Calculations on Y<sub>6</sub>C<sub>2</sub>N [C2/m] with GGA-PBEsol yield a heat of formation of -0.63 eV per atom.
Calculations on the (110) surface of Hf3Pd5 [P4/mmm] (7.2 Å film) with mBEEF yield a workfunction of 4.22 eV.
With r²SCAN, we obtain for Cd substituting for Cu (4-fold site) in Cu<sub>5</sub>ZnO<sub>8</sub> [I-4m2] (1-in-10 replacement) (remark: doubtful: it includes the strain energy of another functional's geometry) a substitution energy E<sub>sub</sub> of -0.98 eV.
With r²SCAN, we obtain for FeCo<sub>2</sub>Ga<sub>4</sub> [I4/mmm] (remark: doubtful) a spin polarization near the Fermi level of -39.49 % and a maximum atom-resolved spin moment of 1.934 μ_B.
Calculations on Ag substituting for Fe (site 2 of 2) in FeSi2 [Cmce] (1 in 8) with PBEsol+DMFT yield a largest screened d-shell local moment in the paramagnetic phase of 0.263 μ_B and a maximum instantaneous local moment of a d shell of 1.574 μ_B.
Calculations on Sb substituting for Sn in SrMg6Sn2 [P4/mmm] (1 in 8) with r2SCAN+SOC (remark: doubtful: it includes the strain energy of another functional's geometry) yield a substitution energy E<sub>sub</sub> of -0.41 eV.
With GGA-PBEsol, we obtain for a neutral In-on-Ga antisite in In2GaAlAs4 [P3m1] (32-atom cell) a mean radial displacement of the defect's first coordination shell (positive outward) of 0.118 Å and a maximum host-atom displacement of 0.147 Å.
With optB88-vdW, we obtain for the (11-20) surface of Mg<sub>4</sub>PtSi<sub>2</sub> [R-3m] (4.4 Å slab) an average DOS within approximately ±0.2 eV of the Fermi level of 0.411 states/eV per atom.